First-principles data

r2SCAN meta-GGA run on Ga₄Ni₂K in P4/mmm, #123 (remark: the magnetic order is undecided) finished: magnetic moment = 0.12 μ_B/atom
r2SCAN meta-GGA run on InNbCo₂ in Fm3̄m, #225 finished: magnetic moment = 0.50 μ_B/atom
r2SCAN meta-GGA run on PdNiY₃ in R3, #146 finished: magnetic moment = 0.00 μ_B/atom
r²SCAN+U run on PdNi₁₆Mg₁₅O₃₂ in I4/mmm, #139 finished: magnetic moment = 0.00 μ_B/atom